Computed values

Hf2VRu (P4/mmm); SevenNet-l3i5 (machine-learned potential) (remark: not the ground state); lowest zone-centre optic mode frequency (negative when imaginary) 91.01 1/cm